According to RPBE//rev-vdW-DF2, Al(N(CH3)2)2(CH3O) adsorbed on Al-terminated D023-ZrAl3(110) (remark: the same calculation in rev-vdW-DF2 missed its lab check on binding energies) has a harmonic free energy of adsorption at 10 Pa and 200 °C of -0.04 eV, a harmonic free energy of adsorption at 10 Pa and 300 °C of 0.31 eV and a harmonic free energy of adsorption at 10 Pa and 400 °C of 0.66 eV.

According to optB88-vdW//rev-vdW-DF2, Al(N(CH3)2)2(acac) adsorbed on Al-terminated Ni2Al3(10-11) (acac: acetylacetonate) (remark: the same calculation in rev-vdW-DF2 missed its lab check on binding energies) has a harmonic free energy of adsorption at 10 Pa and 200 °C of -1.98 eV, a harmonic free energy of adsorption at 10 Pa and 300 °C of -1.62 eV and a harmonic free energy of adsorption at 10 Pa and 400 °C of -1.26 eV.